MS2 run on MgBeSe2 [I-42d] (remark: doubtful: it includes the strain energy of another functional's geometry) finished: formation energy from the elements = -1.10 eV atom⁻¹
PBEsol run on Ta8Mo [I4/mmm] finished: elastic stiffness coefficient c33 = 324.7 GPa, elastic stiffness coefficient c44 = 71.03 GPa, VRH Poisson's ratio = 0.345, longitudinal sound velocity vl (polycrystalline) = 4.371 km s⁻¹, polycrystalline shear wave velocity = 2.128 km s⁻¹, ΘD (elastic) = 274.9 K
PET-OMat-S (machine-learned potential) run on Ti2W2C3 [R-3m] (remark: without LO-TO splitting) finished: maximum zone-center phonon frequency (no LO-TO splitting) = 671 1/cm
SOGGA11 run on tetragonal calcium titanium oxide [I4/mcm], +0.75% uniaxial strain parallel to [110] (remark: doubtful) finished: harmonic mean of the directional hole effective masses = 1.950 m0
r²SCAN+D3(BJ) run on monoclinic C32H16O6 [P21/c], under 3 GPa pressure finished: theoretical minimum direct band gap = 0.824 eV
PET-MAD-S 1.6 (machine-learned potential) run on trigonal In2SnSTe2 [P3m1] finished: elastic stiffness coefficient c44 = 20.71 GPa, VRH Poisson's ratio = 0.280, longitudinal sound velocity vl (polycrystalline) = 2.940 km s⁻¹, polycrystalline shear wave velocity = 1.626 km s⁻¹, ΘD (elastic) = 176.3 K
PET-MAD-S 1.6 (machine-learned potential) run on orthorhombic MgHg2Zn3Se6 [Pmm2] finished: formation energy from the elements = -0.75 eV atom⁻¹
PBEsol run on NbCoGa [P-62m] finished: formation energy from the elements = -0.37 eV atom⁻¹
SCAN run on cubic AuRh7 [Fm-3m] (remark: doubtful: it includes the strain energy of another functional's geometry) finished: formation energy from the elements = 0.12 eV atom⁻¹
PBEsol run on orthorhombic LiSnNO [Pmmn] finished: formation energy from the elements = -1.05 eV atom⁻¹
HSE06 run on tetragonal Cs2PbF2Br4 [I4/mmm], lattice fixed to that of Cs2PbF2Cl4 finished: theoretical minimum direct band gap = 1.845 eV
HSE06 run on rhombohedral LiRuSe3 [R-3] finished: density of states within about 0.2 eV of the Fermi energy = 0.501 states/eV per atom
SCAN run on ScPd8 [I4/mmm] (remark: doubtful: it includes the strain energy of another functional's geometry) finished: formation energy from the elements = -0.43 eV atom⁻¹
LDA run on tetragonal MgPt2Al [P4/mmm], +1% uniaxial strain parallel to [001] finished: density of states within about 0.2 eV of the Fermi energy = 0.284 states/eV per atom, Fermi-surface average of vF = 7.449 10⁵ m/s, strain energy = 0.401 meV per atom, σ_uniaxial (tensile > 0) = 1.315 GPa
r²SCAN-L run on cubic manganese silicide [Pm-3m] finished: density of states within about 0.2 eV of the Fermi energy = 1.010 states/eV per atom, Fermi-surface average of vF = 3.791 10⁵ m/s
BLYP run on cubic LiTiIrSn [F-43m] finished: elastic stiffness coefficient c44 = 63.46 GPa, VRH Poisson's ratio = 0.331, longitudinal sound velocity vl (polycrystalline) = 4.603 km s⁻¹, polycrystalline shear wave velocity = 2.312 km s⁻¹, ΘD (elastic) = 303.4 K
vdW-DF-cx run on tetragonal RbLi2CrO4 [I-42m], ferromagnetically ordered finished: magnetization M = 0.12 μ_B/atom
MACE-MPA-0 (machine-learned potential) run on tetragonal Ni5Ir [P4/mmm] finished: formation energy from the elements = 0.04 eV atom⁻¹
HSE06 run on orthorhombic SrLuAgSSe2 [Cmcm] (remark: doubtful: it includes the strain energy of another functional's geometry) finished: formation energy from the elements = -1.69 eV atom⁻¹
HSEsol run on tetragonal Sr3Fe2O4Cl2 [I4/mmm] (remark: doubtful: the run may have ended in a false, metastable or unconverged electronic or spin state) finished: theoretical electronic band gap = 0.00 eV
r²SCAN run on W2Mo [Cmcm], +1.6% biaxial strain in the (001) plane finished: lattice parameter along the a axis = 3.213 Å, b-axis length = 13.63 Å, lattice parameter c = 4.413 Å, density = 15.94 g/cm^3, mean nearest-neighbor separation = 2.729 Å, shortest bond length from Mo to its first coordination sphere = 2.729 Å
optPBE-vdW run on LuAlH6 [R-3m], at 6 GPa (remark: doubtful) finished: harmonic mean of the directional hole effective masses = 0.454 m0
EAM (force field) run on tetragonal WFeNi6 [P4/mmm], under 2.5 GPa pressure finished: atomic volume = 11.2 Å^3/atom
r²SCAN run on MgBe4SSe4 [R3m], +2% biaxial strain in the (10-10) plane finished: harmonic mean of the directional hole effective masses = 0.617 m0, strain energy = 7.014 meV per atom, average in-plane stress (tensile positive) = 3.052 GPa